First-principles data

According to r²SCAN, FeNi4S8 (R-3m) has a magnetic moment of 0.44 μB per atom.
At the WC level, TaCoAl2 (P4/mmm) (remark: doubtful) shows a magnetic moment of 0.06 μB per atom.